Simulation summary

| formula | symmetry | theory | result |
|---|---|---|---|
| tetragonal CaScMg₆ | P4/mmm | r2SCAN | average Bader volume of Ca 16.4 Å^3; average Bader volume of Sc 19.4 Å^3; average Bader volume of Mg 27.2 Å^3 |
| monoclinic Bi₂(AsO₅)(OH) | Cm | r2SCAN | absolute value of the nuclear quadrupole coupling constant of hydrogen 0.286 MHz; maximum hydrogen nuclear quadrupole resonance (NQR) frequency 0.216 MHz; arsenic electric field gradient (Vzz) -1.42 ×10²¹ V/m²; EFG asymmetry parameter η at the As site 0.95; absolute value of the nuclear quadrupole coupling constant of arsenic 10.7 MHz; maximum arsenic nuclear quadrupole resonance (NQR) frequency 6.11 MHz |
| orthorhombic Ho₂Al₃Ge₄ | Cmce | r2SCAN | shear modulus 41.7 GPa; Young's modulus 107 GPa; transverse contraction ratio 0.29; ρ 6.82 g/cm³; bulk modulus under hydrostatic loading 81.7 GPa; Ranganathan–Ostoja-Starzewski anisotropy index 0.73 |
| rhombohedral CeZr₂N₄ | R3̄m | r2SCAN | formation energy from the elements -1.72 eV atom⁻¹ |